HSE06 on r2SCAN+rVV10 geometries gives a free-standing (001) film of 6 cation layers cut from monoclinic (P21/c) HfO2 (with 2 HF taken up on each face per 26 Å² cell) (remark: not checked against measurements; sensitive to the arrangement of H; the k-mesh can miss a band edge) an electron affinity χ referenced to the bulk CBM on the side with the higher vacuum level of 3.06 eV and a bulk-referenced electron affinity (lower-vacuum-level side) of 2.46 eV.